* free-standing 2H-MoTe2 ML with Mn at one Mo site and an H atom adsorbed beside it: HSE06 (remark: the same atoms are lower as another defect; not checked against measurements) binding energy (positive if they attract) (between neutral defects) 1.13 eV
* C on Se's site beside C on Se's site in the same plane in free-standing monolayer 2H-WSe2: HSE06 (remark: not checked against measurements) binding energy (positive if they attract) (between neutral defects) 0.04 eV
* (C_Se–V_Se) pair, both in one Se plane, in free-standing trigonal-prismatic (2H) monolayer MoSe2: HSE06 (remark: not checked against measurements) binding energy (positive if they attract) (between neutral defects) -0.03 eV
* Se on S's site beside a vacancy of S across the layer in free-standing monolayer 2H-WS2: rev-vdW-DF2 (remark: not checked against measurements) binding energy (positive if they attract) (between neutral defects) -0.05 eV